When CrNbS4 [P-6m2, hexagonal] ((0001) biaxial strain, ε = +1.2%) is calculated with GGA-PBE (remark: doubtful), the computed band gap is 0.0 eV.